Calculated properties

An O atom (bonded to 2 In and 1 Zn at 1.86 to 2.09 Å) in low-density amorphous InGaZnO4 (5.24 g/cm³) (defect-free, melt-quenched sample 4) was studied in LAK on r2SCAN geometries (remark: such values missed their lab check; a learned potential made the glass), where its quadrupole coupling C_Q of ¹⁷O equals -4.59 MHz.